Task: estimate the r2SCAN+rVV10 result for one Fe atom on suspended single-layer 1T-PtSe2 with a closest-spaced pair of V_Se, one per face (at the transition state for passing through) (remark: the spin state depends on the k-mesh).
Answer: local magnetic moment on the Fe atom from Hirshfeld partitioning 3.40 Bohr magnetons and total magnetic moment 4 Bohr magnetons

Q: What does transition-state theory on r2SCAN+rVV10 give for tetrakis(dimethylamido)hafnium adsorbed on a full inhibitor layer of butylphosphonic acid (bound by BuPO3H2 + OH* → PC4H10O3* + H2O; 4.5 per nm²), less one molecule per cell, on hydroxylated m-ZrO2(-111) surface (4.5 bridging OH/nm²) (1.33 nm² cell, gas at 10 Pa) (remark: not checked against measurements; the reference layer relaxed to a lower form; with estimated vibrations)?
A: The lg θ_eq for molecular adsorption at 250 °C, with no reactions considered is -8.1.

Task: estimate the HSE06 at r2SCAN's lattice result for C on Si's site next to Hf on Si's site in beta-Si3N4 [P63/m] (charge -3, C1 symmetry, local vibrational mode: the highest of 2 found about its light atoms, mainly a stretch of N-C) (remark: the defect has a further local mode, which wasn't calculated).
Answer: harmonic wavenumber 1279 cm⁻¹

Q: What does PBEsol give for the exchange of a solute Hf atom with a neighboring Ir vacancy in Ir (iridium) [Fm-3m] (2.72 Å jump with fractional vector 0, 0.5, 0.5) (remark: not checked against measurements)?
A: The saddle-point energy relative to the initial state is 1.57 eV.

Task: estimate the PBE0-D3(BJ)//ωB97X-D3(BJ) result for the gas-phase dissociative electron attachment e⁻ + BCl2(OSiMe3) → BCl(OSiMe3)⁻ (as loosely held pieces) + Cl (remark: not checked against measurements).
Answer: thermodynamic threshold energy at 0 K 4.13 eV

Task: estimate the PBEsol on HSE06 geometries result for the Al-B pair (Al_Si–B_Si) in α-quartz silicon(IV) oxide [P3221] (charge -1, spin 1/2, about C1 symmetry, nucleus: O with 1 Si at 1.57 Å and 1 Al at 1.70 Å, 2.84 Å from the atom with the most spin) (remark: HSE06, which gave the structure, may spread the hole too far).
Answer: isotropic part of the ¹⁷O hyperfine tensor -0.48 MHz, ¹⁷O anisotropic hfi parameter (A∥ − a)/2 -8.72 MHz, ¹⁷O nuclear quadrupole coupling e²Qq/h -3.30 MHz and local spin population from Voronoi analysis 0.054 electrons

Task: estimate the r2SCAN+rVV10 result for atomic H adsorbed on Cu(100), with half a layer of Cl in fourfold hollows (c(2×2)) (coverage 0.99 per nm²).
Answer: E_def,surf 0.06 eV, interaction energy (E_int) of the distorted fragments, adsorbate and surface -2.39 eV, E_ads,nl (nonlocal dispersion part of the adsorption energy) -0.04 eV, change in zero-point vibrational energy on adsorption 0.17 eV and highest-frequency harmonic mode of the adsorbate 954 cm⁻¹

Task: estimate the rev-vdW-DF2 with HSE06 band edges result for an In dopant on an Al site (In_Al) in CuAu-ordered Ga0.5Al0.5As (an ordered alloy, with the pure elements as reservoirs) (remark: not checked against measurements).
Answer: formation energy (E_F = E_g/2) 0.84 eV and q minimizing the formation energy E_f(q) at E_F = E_g/2 above the VBM 0.00 e

Task: estimate the scalar-relativistic ωB97M-V result for an isolated neutral Ne–Rh atom pair (lowest electronic state found, head-on collision, by centre-of-mass energy) (remark: not checked against measurements).
Answer: turning-point distance for a collision energy of 1000 eV 0.4816 Å and turning-point distance for a collision energy of 3000 eV 0.3154 Å

Q: What does one-shot HSE06 on r2SCAN+rVV10 orbitals and geometries give for a free-standing (111) film of 5 cation layers cut from monoclinic (P21/c) HfO2 (with 4 × (O added as a peroxide) on each face per 49 Å² cell) (remark: not checked against measurements)?
A: The surface energy γ (mean of both faces, relative to the crystal and free O2 at 0 K) is 2.2 J m⁻², the relative energy ΔE taking the bulk m-phase (P21/c) and isolated O2 at 0 K as zero is 681.7 meV per cation, the peroxide formation energy per added O, referenced to the clean slab and O2 (negative = exothermic) is 0.680 eV and the ionization potential change ΔI compared with the bare slab (bulk valence band top to vacuum level, both faces averaged) is 1.10 eV.

Task: estimate the r2SCAN+rVV10 result for an F atom (in C4F4; bonded to C, and to Mo of the surface; one of 2 alike) of reacted hexafluorobutadiene (split into C4F4 (on Mo) and 2 × F (on Mo)) on clean Mo(110) surface (coverage 0.89 per nm²) (remark: other products may be lower).
Answer: d_F-C 1.51 Å, F–Mo bond length to the surface 2.24 Å and height relative to the topmost heavy atom of the surface before adsorption 2.2 Å

Task: estimate the HSE06 result for a F dopant on an O site (F_O) in anatase titanium(IV) oxide.
Answer: d_NN(F–Ti) at q = +1 2.07 Å and off-center distance of the F dopant, charge state +1 0.10 Å